Simulation summary

molybdenum diboride (P6<sub>3</sub>/mmc, no. 194) | r²SCAN | nearest-neighbour B–B distance: 1.74 Å | first-neighbor distance r(Mo–B): 2.22 Å
SrCdMnF6 (P42nm) | r2SCAN+U | first-neighbor distance r(Mn–F): 2.12 Å | first-neighbor distance r(Cd–F): 2.23 Å | first-neighbor distance r(Sr–F): 2.37 Å
K<sub>2</sub>AuTeO<sub>6</sub> (C2/m, no. 12) | r²SCAN | first-neighbor distance r(Te–O): 1.85 Å | first-neighbor distance r(Au–O): 1.96 Å | first-neighbor distance r(K–O): 2.62 Å
La<sub>2</sub>GeAt<sub>2</sub> (R-3m, no. 166) | r2SCAN+rVV10 | first-neighbor distance r(La–Ge): 3.08 Å | first-neighbor distance r(La–At): 3.39 Å
BaAg<sub>2</sub>MgV<sub>2</sub>O<sub>8</sub> (P-3, no. 147) | r²SCAN | first-neighbor distance r(V–O): 1.68 Å | first-neighbor distance r(Mg–O): 2.08 Å | first-neighbor distance r(Ag–O): 2.33 Å | first-neighbor distance r(Ba–O): 2.86 Å
auric fluoride (R-3c, no. 167) | r²SCAN | first-neighbor distance r(Au–F): 2.08 Å
PdAu<sub>2</sub>Bi<sub>2</sub> (C2/m, no. 12) | r²SCAN | first-neighbor distance r(Pd–Au): 2.78 Å | first-neighbor distance r(Pd–Bi): 2.85 Å
VCr (Fd-3m, no. 227) | r²SCAN | first-neighbor distance r(V–Cr): 2.52 Å
Tm2Pd2In (P4/mbm) | r²SCAN | nearest-neighbour Pd–Pd distance: 2.78 Å | first-neighbor distance r(Tm–Pd): 2.80 Å | first-neighbor distance r(Pd–In): 3.00 Å
Mg<sub>2</sub>Ni<sub>3</sub>As (R-3m, no. 166) | r²SCAN | first-neighbor distance r(Ni–As): 2.36 Å | first-neighbor distance r(Mg–Ni): 2.74 Å
K<sub>3</sub>Ce<sub>2</sub>PaS<sub>6</sub> (C2/m, no. 12) | r2SCAN+rVV10 | first-neighbor distance r(Pa–S): 2.79 Å | first-neighbor distance r(Ce–S): 2.89 Å | first-neighbor distance r(K–S): 3.16 Å
Rh<sub>5</sub>SnB<sub>2</sub> (Immm, no. 71) | r²SCAN | first-neighbor distance r(Rh–B): 2.15 Å | first-neighbor distance r(Rh–Sn): 2.76 Å
TiTa<sub>5</sub>Mo<sub>6</sub> (Immm, no. 71) | r²SCAN | first-neighbor distance r(Ta–Mo): 2.76 Å | first-neighbor distance r(Ti–Mo): 2.78 Å
La2PtSn3 (Pmm2) | r²SCAN | first-neighbor distance r(Pt–Sn): 2.62 Å | nearest-neighbour Sn–Sn distance: 2.81 Å | first-neighbor distance r(La–Pt): 3.22 Å | first-neighbor distance r(La–Sn): 3.31 Å
Sr<sub>6</sub>Pt<sub>2</sub>Ag (P-31m, no. 162) | r²SCAN | first-neighbor distance r(Sr–Pt): 3.00 Å | first-neighbor distance r(Sr–Ag): 3.24 Å
Ba<sub>2</sub>NpTaO<sub>6</sub> (C2/m, no. 12) | r2SCAN+U | first-neighbor distance r(Ta–O): 2.00 Å | first-neighbor distance r(Np–O): 2.35 Å | first-neighbor distance r(Ba–O): 2.74 Å
La<sub>5</sub>Ru<sub>3</sub>Zn<sub>2</sub> (I2<sub>1</sub>3, no. 199) | r²SCAN | first-neighbor distance r(Ru–Zn): 2.66 Å | first-neighbor distance r(La–Ru): 2.82 Å
ScIn<sub>2</sub>Se<sub>4</sub> (R-3m, no. 166) | r2SCAN+rVV10 | first-neighbor distance r(In–Se): 2.63 Å | first-neighbor distance r(Sc–Se): 2.74 Å
C<sub>16</sub>H<sub>6</sub>S<sub>6</sub> (C2/c, no. 15) | r2SCAN+rVV10 | first-neighbor distance r(C–H): 1.08 Å | nearest-neighbour C–C distance: 1.37 Å | first-neighbor distance r(C–S): 1.72 Å
Ac<sub>2</sub>CuSnO<sub>6</sub> (C2/m, no. 12) | r²SCAN | first-neighbor distance r(Cu–O): 1.99 Å | first-neighbor distance r(Sn–O): 2.03 Å | first-neighbor distance r(Ac–O): 2.47 Å
La5O4(SeO3)2Br3 (C2/m) | r²SCAN | first-neighbor distance r(Se–O): 1.68 Å | first-neighbor distance r(La–O): 2.37 Å | first-neighbor distance r(La–Br): 3.17 Å
RbNa<sub>2</sub>AcI<sub>6</sub> (R3, no. 146) | r2SCAN+rVV10 | first-neighbor distance r(Na–I): 3.15 Å | first-neighbor distance r(Ac–I): 3.28 Å | first-neighbor distance r(Rb–I): 3.54 Å
Ba4AgN (P21/c) | r²SCAN | first-neighbor distance r(Ba–N): 2.48 Å | nearest-neighbour Ag–Ag distance: 2.92 Å
Ni<sub>10</sub>Ga<sub>6</sub>B (P-31m, no. 162) | r²SCAN | first-neighbor distance r(Ni–B): 1.99 Å | first-neighbor distance r(Ni–Ga): 2.39 Å | nearest-neighbour Ni–Ni distance: 2.41 Å